When the ZrCu₃ (0001) surface [P6₃/mmc] (8.4 Å slab) is calculated with HISS, the density of electronic states g(E) within roughly 0.2 eV on either side of the Fermi level is 0.604 states/eV per atom.

When a germanium-on-antimony substitution in Na₄Ag₂PSb [Amm2] (substituted fraction x = 1/4) is calculated with TM (remark: doubtful: it includes the strain energy of another functional's geometry), the energy of substitution is 1.57 eV.

When the FeCo₄Ni (112̄0) surface [P3m1] (3.7 Å slab) is calculated with r2SCAN, the work function Φ is 4.24 eV.

When the In₂AlAs₂Sb (100) surface [I4̄m2] (10.8 Å slab) is calculated with HISS+SOC, the calculated lowest direct band-gap energy E_dir is 1.441 eV.

We ran BEEF-vdW on the Pb₅CdS₆ (010) surface [C2/m] (18.5 Å slab) and found that its ionization energy is 4.72 eV.

When neutral interstitial fluorine in Ga₅AlAs₅Sb [Pm] (24 atoms per supercell) is calculated with vdW-DF2, the calculated energy gap between occupied and unoccupied states is 0.000 eV.

When the Sr₂Ag (001) surface [C2/m] (15.0 Å slab) is calculated with PBEsol, the density of electronic states g(E) within roughly 0.2 eV on either side of the Fermi level is 0.830 states/eV per atom.

We ran SOGGA on a neutral selenium vacancy in a sheet of SnZnSeTe (36-atom supercell, referenced to the pure elements) (remark: doubtful: it includes the strain energy of another functional's geometry) and found that its formation enthalpy is 2.83 eV.

We ran PET-MAD-S 1.6 (machine-learned potential) on Y₄AlZn₅ [Amm2] and found that its formation energy is -0.45 eV/atom.

We ran LDA on a 2D form of titanium dichloride [Fmm2] (2L) and found that its ionization energy is 4.42 eV.

When a (001) film of MgCu4P2 (about 9 Å thick (on the ordered crystal's own axes), with Cd for the outermost Mg) is calculated with HISS, the calculated energy gap is 0.00 eV.

When the (110) surface of NaAuC2 [P4/mmm] (13.1 Å film) is calculated with HSE06, the ionization energy is 6.14 eV.